the Ti–Cu pair (neutral atoms, isolated) (lowest unrestricted SCF solution located) was studied in scalar-relativistic r²SCAN, where its net number of unpaired spins at a separation of 1.8 Å equals 3 and its net number of unpaired spins at a separation of 2 Å equals 3.
Within scalar-relativistic MP2, the In–Bi pair (neutral atoms, isolated) (lowest unrestricted SCF solution located) (remark: unlike r2SCAN's) is found to have a net number of unpaired spins at a separation of 2.2 Å of 0.00.
Within scalar-relativistic r²SCAN, the Ti–Br pair (neutral atoms, isolated) (lowest unrestricted SCF solution located) is found to have a net number of unpaired spins at a separation of 1.2 Å of 5, a net number of unpaired spins at a separation of 2 Å of 3 and a net number of unpaired spins at a separation of 2.2 Å of 3.
Within scalar-relativistic CCSD(T), the He–Mo pair (neutral atoms, isolated) (lowest unrestricted SCF solution located) (remark: unlike r2SCAN's) is found to have a net number of unpaired spins at a separation of 0.4 Å of 2, a net number of unpaired spins at a separation of 0.7 Å of 0.00, a net number of unpaired spins at a separation of 0.8 Å of 0.00, a net number of unpaired spins at a separation of 0.9 Å of 0.00, a net number of unpaired spins at a separation of 1.4 Å of 4 and a net number of unpaired spins at a separation of 1.5 Å of 4.
an isolated pair of neutral Kr and Cs atoms (lowest electronic state found, spin-unrestricted) was studied in scalar-relativistic r²SCAN, where its net number of unpaired spins at a separation of 2.4 Å equals 1, its net number of unpaired spins at a separation of 2.6 Å equals 1, its net number of unpaired spins at a separation of 2.8 Å equals 1, its net number of unpaired spins at a separation of 3 Å equals 1, its net number of unpaired spins at a separation of 3.25 Å equals 1 and its net number of unpaired spins at a separation of 3.5 Å equals 1.
Within scalar-relativistic r²SCAN, an isolated pair of neutral Se and Cd atoms (lowest electronic state found, spin-unrestricted) is found to have a net number of unpaired spins at a separation of 1.6 Å of 0.00, a net number of unpaired spins at a separation of 1.8 Å of 0.00, a net number of unpaired spins at a separation of 2 Å of 0.00, a net number of unpaired spins at a separation of 2.2 Å of 0.00 and a net number of unpaired spins at a separation of 2.4 Å of 0.00.
Within scalar-relativistic CCSD(T), the O–Cr pair (neutral atoms, isolated) (lowest unrestricted SCF solution located) (remark: unlike r2SCAN's) is found to have a net number of unpaired spins at a separation of 0.125 Å of 0.00, a net number of unpaired spins at a separation of 0.15 Å of 0.00, a net number of unpaired spins at a separation of 1.2 Å of 2 and a net number of unpaired spins at a separation of 1.3 Å of 2.
Within scalar-relativistic CCSD(T), an isolated pair of neutral Ga and Tc atoms (lowest electronic state found, spin-unrestricted) (remark: unlike r2SCAN's) is found to have a net number of unpaired spins at a separation of 0.3 Å of 0.00, a net number of unpaired spins at a separation of 0.45 Å of 0.00, a net number of unpaired spins at a separation of 1.3 Å of 0.00 and a net number of unpaired spins at a separation of 1.5 Å of 2.
Within scalar-relativistic Hartree-Fock, the Ni–Re pair (neutral atoms, isolated) (lowest unrestricted SCF solution located) (remark: unlike r2SCAN's) is found to have a net number of unpaired spins at a separation of 0.35 Å of 3, a net number of unpaired spins at a separation of 0.4 Å of 3, a net number of unpaired spins at a separation of 1.8 Å of 7 and a net number of unpaired spins at a separation of 2 Å of 7.
Within scalar-relativistic r²SCAN, the Na–Cl pair (neutral atoms, isolated) (lowest unrestricted SCF solution located) (remark: spin-contaminated, so the true ground state's may differ) is found to have a net number of unpaired spins at a separation of 0.125 Å of 0.00, a net number of unpaired spins at a separation of 0.15 Å of 0.00, a net number of unpaired spins at a separation of 0.2 Å of 0.00, a net number of unpaired spins at a separation of 0.25 Å of 0.00 and a net number of unpaired spins at a separation of 0.3 Å of 0.00.
the Te–Hf pair (neutral atoms, isolated) (lowest unrestricted SCF solution located) was studied in scalar-relativistic ωB97M-V (remark: unlike r2SCAN's), where its net number of unpaired spins at a separation of 0.4 Å equals 2.
an isolated pair of neutral In and Cs atoms (lowest electronic state found, spin-unrestricted) was studied in scalar-relativistic r²SCAN, where its net number of unpaired spins at a separation of 0.35 Å equals 2, its net number of unpaired spins at a separation of 0.4 Å equals 2, its net number of unpaired spins at a separation of 0.45 Å equals 2, its net number of unpaired spins at a separation of 0.5 Å equals 2, its net number of unpaired spins at a separation of 0.7 Å equals 2 and its net number of unpaired spins at a separation of 0.9 Å equals 2.
the Ge–Rb pair (neutral atoms, isolated) (lowest unrestricted SCF solution located) was studied in scalar-relativistic r²SCAN, where its net number of unpaired spins at a separation of 0.7 Å equals 3, its net number of unpaired spins at a separation of 0.8 Å equals 1, its net number of unpaired spins at a separation of 0.9 Å equals 1, its net number of unpaired spins at a separation of 1 Å equals 1, its net number of unpaired spins at a separation of 1.1 Å equals 1 and its net number of unpaired spins at a separation of 1.2 Å equals 1.
the Be–Mo pair (neutral atoms, isolated) (lowest unrestricted SCF solution located) was studied in scalar-relativistic r²SCAN, where its net number of unpaired spins at a separation of 1.5 Å equals 2, its net number of unpaired spins at a separation of 2 Å equals 6 and its net number of unpaired spins at a separation of 2.2 Å equals 6.
the Sn–Xe pair (neutral atoms, isolated) (lowest unrestricted SCF solution located) was studied in scalar-relativistic r²SCAN, where its net number of unpaired spins at a separation of 2.8 Å equals 2, its net number of unpaired spins at a separation of 3 Å equals 2 and its net number of unpaired spins at a separation of 3.25 Å equals 2.
the V–Zn pair (neutral atoms, isolated) (lowest unrestricted SCF solution located) was studied in scalar-relativistic r²SCAN, where its net number of unpaired spins at a separation of 2 Å equals 5, its net number of unpaired spins at a separation of 2.2 Å equals 5 and its net number of unpaired spins at a separation of 2.4 Å equals 5.
Within scalar-relativistic r²SCAN, the Rh–Bi pair (neutral atoms, isolated) (lowest unrestricted SCF solution located) is found to have a net number of unpaired spins at a separation of 1.6 Å of 0.00, a net number of unpaired spins at a separation of 1.8 Å of 0.00, a net number of unpaired spins at a separation of 2 Å of 0.00, a net number of unpaired spins at a separation of 2.2 Å of 0.00 and a net number of unpaired spins at a separation of 2.4 Å of 4.
Within scalar-relativistic CCSD(T), the Mn–Se pair (neutral atoms, isolated) (lowest unrestricted SCF solution located) (remark: unlike r2SCAN's) is found to have a net number of unpaired spins at a separation of 1.2 Å of 1 and a net number of unpaired spins at a separation of 1.3 Å of 1.
Within scalar-relativistic CCSD(T), an isolated pair of neutral Ni and Cd atoms (lowest electronic state found, spin-unrestricted) (remark: unlike r2SCAN's) is found to have a net number of unpaired spins at a separation of 1.8 Å of 2.
the Zn–W pair (neutral atoms, isolated) (lowest unrestricted SCF solution located) was studied in scalar-relativistic Hartree-Fock (remark: unlike r2SCAN's), where its net number of unpaired spins at a separation of 1.5 Å equals 6 and its net number of unpaired spins at a separation of 1.6 Å equals 6.
the Ca–Ag pair (neutral atoms, isolated) (lowest unrestricted SCF solution located) was studied in scalar-relativistic PBE0 (remark: unlike r2SCAN's), where its net number of unpaired spins at a separation of 0.6 Å equals 1.
Within scalar-relativistic ωB97M-V, an isolated pair of neutral Rb and Cd atoms (lowest electronic state found, spin-unrestricted) (remark: unlike r2SCAN's) is found to have a net number of unpaired spins at a separation of 0.4 Å of 1 and a net number of unpaired spins at a separation of 0.5 Å of 1.
the Ru–W pair (neutral atoms, isolated) (lowest unrestricted SCF solution located) was studied in scalar-relativistic ωB97M-V (remark: unlike r2SCAN's), where its net number of unpaired spins at a separation of 0.6 Å equals 2.
Within scalar-relativistic r²SCAN, the Fe–Sb pair (neutral atoms, isolated) (lowest unrestricted SCF solution located) is found to have a net number of unpaired spins at a separation of 0.3 Å of 1, a net number of unpaired spins at a separation of 0.35 Å of 3, a net number of unpaired spins at a separation of 0.4 Å of 1, a net number of unpaired spins at a separation of 0.45 Å of 3, a net number of unpaired spins at a separation of 0.5 Å of 3 and a net number of unpaired spins at a separation of 0.6 Å of 3.